gaseous NbCl5 / PBE0-D3(BJ) / shortest Nb-Cl distance, centre to ligand: 2.263 Å / max. Nb-Cl bond length (central atom to ligand): 2.312 Å / q(Nb) of the central atom, IAO: 1.28 e / Bader charge of the central Nb atom: 2.43 e
gaseous NbCl4(NCO), name: tetrachloro(isocyanato)niobium / ωB97X-D3(BJ) / center-to-ligand d<sub>min</sub>(Nb–Cl): 2.259 Å / maximum centre-to-ligand Nb–Cl distance: 2.311 Å / Nb–N separation: 1.971 Å / min ∠Cl-Nb-Cl: 90 deg / widest angle at niobium between two Nb–Cl bonds: 120 deg / smallest chlorine–niobium–nitrogen angle: 89 deg